{"formula": "monoclinic Cu₃AgCd₂Ge₂S₄Se₄", "sg": "C2, No. 5", "xc": "PET-OMat-S (machine-learned potential)", "bulk modulus [GPa]": 58}
{"formula": "Y6ZrO12", "sg": "R-3", "case": "neutral Y vacancy, 38-atom cell, from the pure elements", "xc": "DFT-HSE06", "remark": "doubtful: it includes the strain energy of another functional's geometry", "formation energy [eV]": 11.61}